Calculated properties

When the reaction Zn-O-H* + Ti(OMe)4 → Zn-O-Ti(OMe)3* + MeOH (next cycle's ligand exchange; following O-H* + ZnMe2 → O-ZnMe* + CH4 and then O-ZnMe* + H2O → O-Zn(OH)* + CH4; the grafted Zn is bonded to one O and one OH of the surface) on α-cristobalite SiO2(101) slab with 4.9 single Si–OH groups per square nanometer of surface (1.63 nm² supercell) is calculated with HSE06-D3(BJ)//r²SCAN+rVV10, the lowest unoccupied level of the slab (after the step, with any gaseous product gone, relative to vacuum) is -1.65 eV.
When the etch step (*Ge)GeHF2 + HF(g) + H2O(g) → *GeH + GeHF3(g) + H2O(g) (HF breaking the last Ge-Ge back bond, with H2O as the proton's relay) on H-covered Ge(111) with one adatom bound to each topmost Ge (1.25 nm² surface cell) is calculated with r²SCAN+rVV10 (remark: its k-points omit Γ, so the gap may be too wide), the lowest unoccupied level of the slab (after the step, with any gaseous product gone, relative to vacuum) is -3.20 eV.
We ran r²SCAN+rVV10 on the etch step (*Si)3SiBr + MeOH(g) → (*Si)3Si(OCH3) + HBr(g) (MeOH replacing Br) on Si(111), with one Br on each top Si atom (1.15 nm² cell) (remark: its k-points omit Γ, so the gap may be too wide) and found that its lowest unoccupied level of the slab (after the step, with any gaseous product gone, relative to vacuum) is -4.19 eV.
We ran HSE06-D3(BJ)//r²SCAN+rVV10 on the reaction C2H5* + H* → C2H6(g) (recombinative desorption) at two bonded surface atoms (Ga-C2H5 and P-H) on otherwise pristine GaP(110) surface (1.25 nm² supercell) (remark: its k-points omit Γ, so the gap may be too wide) and found that its lowest unoccupied level of the slab (after the step, with any gaseous product gone, relative to vacuum) is -3.69 eV.